{"compound": "GaSb:Ca (F-43m, N_Ca = 5.5×10²⁰ cm⁻³, 3.12% of Ga sites)", "system": "neutral dopants repeated periodically, r2SCAN-rVV10 lattice constants of the undoped host, site symmetry 3m, SOC neglected", "method": "LAK on r2SCAN geometries", "remark": "not checked against measurements; another form is close in energy, and other methods may prefer it", "L-valley energy relative to the conduction band minimum in the undoped host [eV]": 0.126, "conduction valley shift (E_L − E_c)_doped − (E_L − E_c)_undoped [eV]": -0.043, "CBM-referenced energy of the pristine host's conduction valley at 0.81 of the Γ→X path [eV]": 0.455, "energy shift upon doping of the conduction valley at 0.81 of the Γ–X distance, measured from the band edge [eV]": -0.110}
{"compound": "F-43m GaP with [Si_Ga] = 1.5×10²¹ cm⁻³ (6.25% of Ga sites)", "system": "without spin-orbit coupling, periodic arrangement of neutral dopant atoms, undoped bulk r2SCAN cell dimensions", "method": "HSE06 on r2SCAN geometries", "remark": "not checked against measurements", "L-valley energy relative to the conduction band minimum in the undoped host [eV]": 0.238, "conduction valley shift (E_L − E_c)_doped − (E_L − E_c)_undoped [eV]": -0.025, "energy of the Γ valley above the CBM (undoped) [eV]": 0.505, "change with doping in the energy of the zone-centre valley relative to the conduction band edge [eV]": 0.102}